Simulation summary

Compound, Case, Theory, Wiberg index of the scissile Ge–Sn bond to the leaving group, Intrinsic atomic orbital partial charge on the central germanium atom [e], IAO atomic charge on the departing Sn atom [e]
third transition state in the aqueous oxidation of the Ge-Sn bond of GeF3-SnH3 (a cluster model of GeSn) by HO2⁻, "3 further explicit waters, etchant at 1 mol/L, multistep oxidation; at this point: Ge-O breaks", ωB97M-V/SMD//B3LYP-D4, 0.85, 1.35, 0.54